Relaxed structures from a DFT study of the gas-phase protolysis RhF6 + CH3OH → Rh(CH3O)F5 + HF

They can include metastable forms and fragments. Learned potentials proposed many of the starting structures.

A free molecule (1 C, 5 F, 3 H, 1 O and 1 Rh atoms, doublet), relaxed in ωB97X-D3(BJ):
11
pbc="F F F"
Rh 0.041 1.127 0.363
C -0.137 -1.702 -0.417
H -0.53 -1.322 -1.387
H 0.967 -1.599 -0.544
H -0.461 -2.726 -0.185
O -0.516 -0.828 0.57
F 1.718 0.55 -0.23
F 0.603 0.994 2.079
F 0.532 2.867 0.189
F -1.645 1.652 0.917
F -0.571 0.987 -1.355

A free molecule (1 C, 5 F, 3 H, 1 O and 1 Rh atoms, quartet), relaxed in ωB97X-D3(BJ):
11
pbc="F F F"
Rh -0.318 0.254 1.113
C 0.33 -0.359 -1.695
H 0.88 -1.232 -1.266
H 1.066 0.47 -1.633
H -0.042 -0.551 -2.71
O -0.712 -0.109 -0.833
F -1.82 -0.703 1.454
F 0.056 0.553 2.866
F 1.163 1.17 0.541
F -1.324 1.801 1.05
F 0.72 -1.294 1.114

The reactants' complex (1 C, 6 F, 4 H, 1 O and 1 Rh atoms, quartet), relaxed in ωB97X-D3(BJ):
13
pbc="F F F"
Rh -0.291 -0.914 1.387
F -1.271 -0.864 -0.217
F 0.716 -0.927 2.93
F 0.029 1.092 1.177
F -1.782 -0.479 2.301
F -0.551 -2.697 1.538
F 1.225 -1.098 0.381
C 0.416 0.888 -1.991
H -0.39 0.109 -1.955
H 0.533 1.307 -2.999
H 1.298 0.321 -1.626
O 0.044 1.838 -1.078
H 0.025 1.424 0.151
